First-principles data

* Gd3Si5 contact on silicon(111), with interfacial Ga: r²SCAN with HSE06 band edges (remark: this method failed its lab check; 4f levels left out) Schottky barrier height for electrons 0.75 eV, Schottky barrier height for holes 0.37 eV
* thallium chloride (100) [Pm-3m] with a diplatinum silicide (112) [I4/mmm] overlayer: r²SCAN+rVV10 minimum distance across the interface d_min 2.78 Å, interface dipole Δ 1.16 eV